{"formula": "TiCu4Te4", "sg": "I-42m", "case": "(112)-oriented surface", "xc": "r2SCAN+rVV10", "surface energy per unit area [J/m²]": 0.59}
{"formula": "TlZnLi5", "sg": "R3m", "xc": "r²SCAN", "ΔEf [eV per atom]": -0.18}
{"formula": "Sn2Al2Y3", "sg": "Immm", "xc": "r2SCAN+rVV10", "compression modulus [GPa]": 73}
{"formula": "Bi2Ti4O11", "sg": "C2/m", "xc": "HSE", "magnetic moment [Bohr magnetons per atom]": 0.00}